Simulation summary

formula; symmetry; system; functional; remark; result
LaTiNbO6; P-31c; -; DFT-r2SCAN; -; bulk modulus 148 GPa
C8H6N2O2Se4; P-1; -; HSE06+D3(BJ); doubtful; electron effective mass 0.72 m_e
KTlHg2Sb2; P-3m1; -; DFT-r2SCAN; -; formation energy -0.23 eV/atom
MgPb3Se2Te2; R3m; -; AK13; -; computed smallest direct gap 1.743 eV
In2Ga3Al2P7; R3m; -0.75% [1-100] uniaxial strain; DFT-r2SCAN; -; electron effective mass 0.38 m_e
TiHfTaSe6; P3m1; -; rVV10; -; "elastic constant C33 48.57 GPa; elastic constant C44 13.24 GPa; Poisson's ratio (Hill average) 0.238"
Y4Sb3Bi; Fmmm; -; DFT-HSE06; -; computed band gap 0.00 eV
Sr4In6O12S; I-43m; -; DFT (LDA); doubtful: it includes the strain energy of another functional's geometry; formation energy -2.04 eV/atom